Computed values

| compound | system | method | mean Al-F bond length between added atoms and the substrate [Å] |
|---|---|---|---|
| (001) surface of CuAl2 (θ) with one F atom per periodic cell adsorbed on its terminating Al plane | surface cell area 144 Å² | DFT-r2SCAN | 1.85 |